Simulation summary

- ScZrSe (P4/nmm), (101) slab, 10.4 Å thick: DFT-PBEsol surface formation energy 1.7 J m⁻²
- ZrAuIn (P-62m), (10-10) slab, 18.7 Å thick: r²SCAN+SOC (remark: doubtful: it includes the strain energy of another functional's geometry) surface formation energy 1.6 J m⁻²
- Pd2ZnIn (Fm-3m), (110) surface, 6.7 Å film: DFT-HSE06 (remark: doubtful: it includes the strain energy of another functional's geometry) surface formation energy 1.0 J m⁻²
- YFeF<sub>6</sub> (Fm-3m), (001) slab, 8.2 Å thick: PET-OMat-S (machine-learned potential) surface formation energy 0.5 J m⁻²
- Rb<sub>2</sub>OsO<sub>4</sub> (I-42m), (101) slab, 5.1 Å thick: DFT-PBEsol surface formation energy 0.1 J m⁻²
- W<sub>2</sub>Co<sub>3</sub>Ni<sub>3</sub> (R32), (10-10) slab, 9.7 Å thick: DFT-HSE06 (remark: doubtful: it includes the strain energy of another functional's geometry) surface formation energy 3.0 J m⁻²
- TaMoN (Cm), (010) slab, 4.4 Å thick: PET-OMAD-S (machine-learned potential) surface formation energy 2.9 J m⁻²
- Rh<sub>3</sub>Ga (Pmmn), (100) slab, 4.4 Å thick: rev-vdW-DF2 (remark: doubtful: it includes the strain energy of another functional's geometry) surface formation energy 1.8 J m⁻²
- Sr<sub>3</sub>Au<sub>2</sub>Ge<sub>2</sub> (C2/m), (001) slab, 14.5 Å thick: PET-OMAD-S (machine-learned potential) surface formation energy 0.8 J m⁻²
- VIrGa (P-62m), (10-10) surface, 6.2 Å film: HISS (remark: doubtful: it includes the strain energy of another functional's geometry) surface formation energy 1.7 J m⁻²
- delta-Al<sub>3</sub>Ni<sub>2</sub> (P-3m1), (11-20) slab, 8.0 Å thick: DFT-r2SCAN surface formation energy 1.9 J m⁻²
- Ta<sub>3</sub>AsP<sub>2</sub> (P-6m2), (11-20) slab, 5.0 Å thick: MACE-MPA-0 (machine-learned potential) surface formation energy 1.8 J m⁻²
- CdHg2Zn2Se5 (Imm2), (100) surface, 8.3 Å film: PET-MAD-S 1.6 (machine-learned potential) surface formation energy 0.3 J m⁻²
- Hf<sub>2</sub>CN (P4/nmm), (100) slab, 4.8 Å thick: r²SCAN+SOC (remark: doubtful: it includes the strain energy of another functional's geometry) surface formation energy 3.7 J m⁻²
- In5P3As2 (C2), (100) surface, 18.8 Å film: DFT-PBEsol surface formation energy 0.8 J m⁻²
- Ba2SrIn (I-4), (110) surface, 10.0 Å film: DFT-r2SCAN (remark: doubtful: it includes the strain energy of another functional's geometry) surface formation energy 0.4 J m⁻²
- Hf<sub>2</sub>Al (I4/mcm), (100) slab, 13.5 Å thick: BLYP (remark: doubtful: it includes the strain energy of another functional's geometry) surface formation energy 1.7 J m⁻²
- Hf2Ni4ZnGa (P-3m1), (10-10) surface, 10.5 Å film: DFT-HSE06 (remark: doubtful: it includes the strain energy of another functional's geometry) surface formation energy 2.4 J m⁻²
- FrCuO (Cmcm), (100) slab, 15.2 Å thick: DFT (LDA) (remark: doubtful: it includes the strain energy of another functional's geometry) surface formation energy 0.3 J m⁻²
- Ru4NiSi5 (C2/m), (100) surface, 17.6 Å film: DFT-r2SCAN surface formation energy 1.5 J m⁻²
- Ti<sub>5</sub>VRh<sub>6</sub> (Immm), (001) slab, 12.1 Å thick: DFT-PBEsol surface formation energy 2.4 J m⁻²
- CaZnSbH (R-3m), (11-20) slab, 10.8 Å thick: MACE-MPA-0 (machine-learned potential) surface formation energy 0.5 J m⁻²
- LiMgPdSn (F-43m), (110) slab, 6.8 Å thick: PET-MAD-S 1.6 (machine-learned potential) surface formation energy 0.9 J m⁻²
- NbPt<sub>2</sub>Pd<sub>6</sub> (C2/m), (001) slab, 17.7 Å thick: DFT-HSE06 (remark: doubtful: it includes the strain energy of another functional's geometry) surface formation energy 1.5 J m⁻²
- CaY<sub>2</sub>O<sub>2</sub> (I4/mmm), (100) slab, 3.9 Å thick: r²SCAN+D3(BJ) surface formation energy 0.9 J m⁻²
- HgP<sub>2</sub> (Pna2<sub>1</sub>), (100) slab, 9.8 Å thick: r²SCAN+D3(BJ)+SOC (remark: doubtful: it includes the strain energy of another functional's geometry) surface formation energy 0.5 J m⁻²
- Pd<sub>2</sub>B (Pnnm), (001) slab, 4.7 Å thick: DFT-PBEsol surface formation energy 2.2 J m⁻²
- Mg<sub>2</sub>PtPd<sub>3</sub> (Cmmm), (100) slab, 4.0 Å thick: optB88-vdW (remark: doubtful: it includes the strain energy of another functional's geometry) surface formation energy 1.6 J m⁻²
- SrHN (Cmcm), (001) surface, 10.8 Å film: DFT-HSE06 surface formation energy 0.3 J m⁻²
- Au<sub>3</sub>In<sub>2</sub>Bi<sub>2</sub> (C2/m), (110) slab, 12.2 Å thick: DFT-HSE06 (remark: doubtful: it includes the strain energy of another functional's geometry) surface formation energy 0.4 J m⁻²
- Ba<sub>2</sub>SrS<sub>3</sub> (Immm), (100) slab, 11.0 Å thick: DFT-r2SCAN surface formation energy 0.8 J m⁻²
- Hf<sub>5</sub>Pd<sub>3</sub> (P4/mmm), (110) slab, 9.1 Å thick: DFT-HSE06 (remark: doubtful: it includes the strain energy of another functional's geometry) surface formation energy 1.8 J m⁻²